{"formula": "CaAg4MgO4", "sg": "P63/mmc", "xc": "r2SCAN meta-GGA", "average volume per atom [Å^3/atom]": 13}
{"formula": "monoclinic Be23N22Si5", "sg": "Pm", "xc": "r2SCAN meta-GGA", "G-modulus [GPa]": 178, "Young's modulus [GPa]": 424}